Calculations on an (010)-oriented 180° domain boundary in polar orthorhombic ZrO2, space group Pca2_1 (same tetragonal pattern in both domains, no polar-layer offset, +1.5% strain along a and 0% along b, both perpendicular to the polarization) with r²SCAN (remark: not checked against measurements) yield a domain-wall energy of 270.3 mJ/m², an Eb for whole-wall migration by one step, oxygen staying within its cation tetrahedron of 21.0 mJ/m² and a polarization change across the domain wall, O staying in its cation tetrahedron of 95.9 μC cm⁻².
With r2SCAN+rVV10, we obtain for a 180° ferroelectric domain wall lying in the (10-10) plane of wurtzite ZnO (IDB* model of the zigzag inversion domain boundary, ε11 = ε22 = +1% (3 = polar axis)) (remark: not checked against measurements) a domain-wall energy of 171.2 mJ/m², an energy barrier for domain-wall motion by one step, per unit area of 203.5 mJ/m², a depinning field for rigid motion of the whole domain wall at 0 K of 15 MV/cm and a domain-to-domain polarization change, ΔP of 161.4 μC cm⁻².
Calculations on a 180° ferroelectric domain wall lying in the (11-20) plane of wurtzite ZnS ((11-20) armchair IDB, εxx = εyy = -4% with z ∥ c) with LDA on r2SCAN+rVV10 geometries (remark: not checked against measurements) yield a domain-wall energy of 280.8 mJ/m² and an energy barrier for domain-wall motion by one step, per unit area of 205.3 mJ/m².
Calculations on a 180° domain wall lying on (10-10) in R3c LiNbO3 (X-wall, c-plane equibiaxial strain of -1%) with r2SCAN+rVV10 (remark: not checked against measurements; the cell's two walls differ) yield a domain-wall energy of 201.8 mJ/m² and an energy barrier for domain-wall motion by one step, per unit area of 27.4 mJ/m².
Calculations on a 180° ferroelectric domain wall lying in the (11-20) plane of wurtzite Al0.750Mg0.125Hf0.125N (a-plane (armchair) inversion domain boundary, one random occupation of 240 lattice sites) with LDA on r2SCAN+rVV10 geometries (remark: not checked against measurements) yield a domain-wall energy of 267 mJ/m² and a mean DW migration barrier, planar wall, per step of 186 mJ/m².
Calculations on the 180° domain wall on (31-40) in wurtzite LiI (an IDB* with a kink every 3½ cells, whose step moves those kinks, at +3% biaxial strain across the polar axis) with GGA-PBEsol (remark: not checked against measurements) yield a domain-wall energy of 17.6 mJ/m², an energy barrier for domain-wall motion by one step, per unit area of 9.7 mJ/m² and a domain-to-domain polarization change, ΔP of 39.3 μC cm⁻².
With HSE06 on r2SCAN+rVV10 geometries, we obtain for the 180° domain wall on (10-10) in wurtzite BN (the zigzag inversion boundary IDB*, at +4% biaxial strain across the polar axis) (remark: not checked against measurements) a domain-wall energy of 683.2 mJ/m² and an energy barrier for domain-wall motion by one step, per unit area of 1622.6 mJ/m².
Calculations on a 180° ferroelectric domain wall lying in the (10-10) plane of wurtzite Al0.833Mg0.083Hf0.083N (IDB*-type inversion domain wall (zigzag), one random occupation of a 216-site cell) with LDA on r2SCAN+rVV10 geometries (remark: not checked against measurements) yield a domain-wall energy of 217 mJ/m².
Calculations on the 180° domain wall on (110) in polar orthorhombic (Pca21) HfO2 (with the tetragonal pattern kept and the polar layers in register) with r2SCAN+rVV10 (remark: not checked against measurements) yield a domain-wall energy of 395.7 mJ/m², an Eb for whole-wall migration by one step, oxygen staying within its cation tetrahedron of 79.6 mJ/m², an intrinsic coercive field for rigid wall motion at 0 K, with O atoms staying within their cation tetrahedra of 4.9 MV/cm, a polarization change across the domain wall, O staying in its cation tetrahedron of 108.0 μC cm⁻² and an interfacial expansion normal to the DW of 1 pm.
With r2SCAN+rVV10, we obtain for a 180° ferroelectric domain wall lying in the (10-10) plane of wurtzite Al0.833Zn0.083Ti0.083N (IDB*-type inversion domain wall (zigzag), one random occupation of a 216-site cell) (remark: not checked against measurements) a domain-wall energy of 235 mJ/m² and a mean DW migration barrier, planar wall, per step of 395 mJ/m².
With LDA on r2SCAN+rVV10 geometries, we obtain for a 180° ferroelectric domain wall lying in the (10-10) plane of wurtzite Zn0.750Ca0.250O (IDB*-type inversion domain wall (zigzag), one random occupation of a 216-site cell) (remark: not checked against measurements) a domain-wall energy of 108 mJ/m² and a mean DW migration barrier, planar wall, per step of 178 mJ/m².
With r²SCAN, we obtain for a 180° ferroelectric domain wall lying in the (10-10) plane of wurtzite MgTe (IDB* model of the zigzag inversion domain boundary, ε11 = ε22 = +3% (3 = polar axis)) (remark: not checked against measurements) a domain-wall energy of 48.6 mJ/m², an energy barrier for domain-wall motion by one step, per unit area of 123.8 mJ/m² and a domain-to-domain polarization change, ΔP of 79.7 μC cm⁻².
With HSE06 on r2SCAN+rVV10 geometries, we obtain for the 180° domain wall on (11-20) in wurtzite CuI (the armchair inversion boundary, at +3% biaxial strain across the polar axis) (remark: not checked against measurements) a domain-wall energy of 79 mJ/m² and an energy barrier for domain-wall motion by one step, per unit area of 25.3 mJ/m².
Calculations on the 180° domain wall on (11-20) in wurtzite Al0.917Mg0.042Zr0.042N (the armchair inversion boundary, one random arrangement of 240 sites) with LDA on r2SCAN+rVV10 geometries (remark: not checked against measurements) yield a domain-wall energy of 278 mJ/m² and a mean DW migration barrier, planar wall, per step of 274 mJ/m².
With GGA-PBEsol, we obtain for a 180° ferroelectric domain wall lying in the (21-30) plane of wurtzite AlN (an IDB* broken by a kink at every 2.5 cells, which steps forward by shifting these kinks along, with both directions across the polar axis strained by +2%) (remark: not checked against measurements) a domain-wall energy of 257.5 mJ/m², an energy barrier for domain-wall motion by one step, per unit area of 145.8 mJ/m² and a domain-to-domain polarization change, ΔP of 247.8 μC cm⁻².
With r2SCAN+rVV10, we obtain for the 180° domain wall on (010) in polar orthorhombic (Pca21) Hf0.5Zr0.5O2 (with the tetragonal pattern kept and the polar layers in register, cations ordered in planes that alternate along c) (remark: not checked against measurements) a domain-wall energy of 368.6 mJ/m², a domain-wall propagation barrier for one step of the whole wall, O crossing the cation plane of 547.0 mJ/m², a polarization change across the domain wall, with oxygen crossing the cation plane of 134.4 μC cm⁻² and an interfacial expansion normal to the DW of 9 pm.
With LDA on r2SCAN+rVV10 geometries, we obtain for a 180° ferroelectric domain wall lying in the (10-10) plane of wurtzite Al0.667Gd0.333N (IDB*-type inversion domain wall (zigzag), one random occupation of a 216-site cell) (remark: not checked against measurements; the walls aren't all flat) a domain-wall energy of 105 mJ/m² and a mean DW migration barrier, planar wall, per step of 359 mJ/m².
Calculations on an (010)-oriented 180° domain boundary in polar orthorhombic Hf0.125Zr0.875O2, space group Pca2_1 (tetragonal order parameter not reversed, polar layers in phase, one randomly generated arrangement with 216 sites) with PBEsol on r2SCAN+rVV10 geometries (remark: not checked against measurements; a lower form on the path isn't counted) yield a domain-wall energy of 308 mJ/m² and a mean barrier for the wall to move one step, held flat (with oxygen staying in its cation tetrahedron) of 19 mJ/m².
With PBEsol on r2SCAN+rVV10 geometries, we obtain for a 180° ferroelectric domain wall lying in the (10-10) plane of wurtzite Ga0.667Y0.333N (IDB*-type inversion domain wall (zigzag), one random occupation of a 216-site cell) (remark: not checked against measurements) a domain-wall energy of 153 mJ/m² and a mean DW migration barrier, planar wall, per step of 291 mJ/m².
Calculations on a 180° ferroelectric domain wall lying in the (21-30) plane of wurtzite MgS (an IDB* broken by a kink at every 2.5 cells, which steps forward by shifting these kinks along, with both directions across the polar axis strained by +3%) with LDA on r2SCAN+rVV10 geometries (remark: not checked against measurements) yield a domain-wall energy of 73.1 mJ/m² and an energy barrier for domain-wall motion by one step, per unit area of 37.0 mJ/m².
Calculations on the 180° domain wall on (10-10) in wurtzite Al0.741Ca0.130Si0.130N (the zigzag inversion boundary IDB*, one random arrangement of 216 sites) with LDA on r2SCAN+rVV10 geometries (remark: not checked against measurements) yield a domain-wall energy of 164 mJ/m² and a mean DW migration barrier, planar wall, per step of 578 mJ/m².
Calculations on a 180° ferroelectric domain wall lying in the (31-40) plane of wurtzite SiC (an IDB* broken by a kink at every 3.5 cells, which steps forward by shifting these kinks along, with both directions across the polar axis strained by -2%) with GGA-PBEsol (remark: not checked against measurements) yield a domain-wall energy of 582.7 mJ/m², an energy barrier for domain-wall motion by one step, per unit area of 292.8 mJ/m² and a domain-to-domain polarization change, ΔP of 400.1 μC cm⁻².
Calculations on an (010)-oriented 180° domain boundary in polar orthorhombic Zr0.821Ti0.179O2, space group Pca2_1 (wall type with switched tetragonal distortion and zero relative shift of the polar layers, equivalent locally to Pbca, one random distribution of the cations, 168 sites in the model) with PBEsol on r2SCAN+rVV10 geometries (remark: not checked against measurements) yield a domain-wall energy of 14 mJ/m² and a mean barrier for the wall to move one step, held flat (with oxygen crossing the cation plane) of 188 mJ/m².
Calculations on a 180° ferroelectric domain wall lying in the (10-10) plane of wurtzite AlP (IDB* model of the zigzag inversion domain boundary, ε11 = ε22 = +3% (3 = polar axis)) with HSE06 on r2SCAN+rVV10 geometries (remark: not checked against measurements) yield a domain-wall energy of 159.9 mJ/m² and an energy barrier for domain-wall motion by one step, per unit area of 386.7 mJ/m².
Calculations on the (110) 180° DW in the tetragonal phase of PbTiO3 (ε11 = ε22 = +1%, P ∥ x3) with r2SCAN+rVV10 (remark: not checked against measurements) yield a domain-wall energy of 155.3 mJ/m², an energy barrier for domain-wall motion by one step, per unit area of 49.2 mJ/m², a depinning field for rigid motion of the whole domain wall at 0 K of 2.0 MV/cm, a domain-to-domain polarization change, ΔP of 177.4 μC cm⁻², an interfacial expansion normal to the DW of 0 pm and a largest Bloch-like polar displacement in the wall of 0.150 Å.
Calculations on the 180° domain wall on (10-10) in wurtzite Al0.833Zn0.083Hf0.083N (the zigzag inversion boundary IDB*, one random arrangement of 216 sites) with r2SCAN+rVV10 (remark: not checked against measurements) yield a domain-wall energy of 217 mJ/m² and a mean DW migration barrier, planar wall, per step of 366 mJ/m².
With HSE06 on r2SCAN+rVV10 geometries, we obtain for a 180° ferroelectric domain wall lying in the (11-20) plane of wurtzite Al0.667Ga0.333N (a-plane (armchair) inversion domain boundary, one random occupation of 240 lattice sites) (remark: not checked against measurements) a domain-wall energy of 319 mJ/m² and a mean DW migration barrier, planar wall, per step of 318 mJ/m².
Calculations on the 180° domain wall on (11-20) in wurtzite Al0.792B0.208N (the armchair inversion boundary, one random arrangement of 240 sites) with PBEsol on r2SCAN+rVV10 geometries (remark: not checked against measurements; a lower form on the path isn't counted) yield a domain-wall energy of 351 mJ/m².
With r2SCAN+rVV10, we obtain for an (010)-oriented 180° domain boundary in polar orthorhombic Hf0.250Zr0.750O2, space group Pca2_1 (wall type with switched tetragonal distortion and zero relative shift of the polar layers, equivalent locally to Pbca, one random distribution of the cations, 168 sites in the model) (remark: not checked against measurements) a domain-wall energy of -29 mJ/m² and a mean barrier for the wall to move one step, held flat (with oxygen crossing the cation plane) of 220 mJ/m².
With r2SCAN on r2SCAN+rVV10 geometries, we obtain for a 180° ferroelectric domain wall lying in the (10-10) plane of wurtzite Al0.926Ca0.037Hf0.037N (IDB*-type inversion domain wall (zigzag), one random occupation of a 216-site cell) (remark: not checked against measurements) a domain-wall energy of 204 mJ/m² and a mean DW migration barrier, planar wall, per step of 487 mJ/m².
Calculations on a 180° ferroelectric domain wall lying in the (11-20) plane of wurtzite Al0.875B0.125N (a-plane (armchair) inversion domain boundary, one random occupation of 240 lattice sites) with r2SCAN+rVV10 (remark: not checked against measurements) yield a domain-wall energy of 317 mJ/m² and a mean DW migration barrier, planar wall, per step of 274 mJ/m².
With r2SCAN on r2SCAN+rVV10 geometries, we obtain for a 180° ferroelectric domain wall lying in the (11-20) plane of wurtzite Al0.875La0.125N (a-plane (armchair) inversion domain boundary, one random occupation of 240 lattice sites) (remark: not checked against measurements) a domain-wall energy of 255 mJ/m² and a mean DW migration barrier, planar wall, per step of 258 mJ/m².